Simulation summary

[r²SCAN shifted to the HSE06 gap] Sc3Li3SiS8 (R-3m): calculated offset of the absorption onset above the band gap = 1.17 eV, direct absorption onset at α = 10 μm⁻¹ = 3.16 eV, coefficient of direct absorption for 589 nm light = 0.68 per μm, η_max of an ideal 0.5 μm thick solar cell (direct transitions only) = 15.3 %
[r2SCAN] Ni25Ge9 (P-3): ρλ product along the least favorable axis = 22.8 ×10⁻¹⁶ Ω m²
[r2SCAN] Ba3Pd9Sn2 (Immm): L* = 76, CIELAB a* = 1, colour coordinate b* = 2, CIE 1976 a,b chroma = 3
[r²SCAN shifted to the HSE06 gap] herbertsmithite (Cu3ZnO6H6Cl2): refractive index perpendicular to the c axis at 589 nm = 1.86, c-axis refractive index at 589 nm = 1.77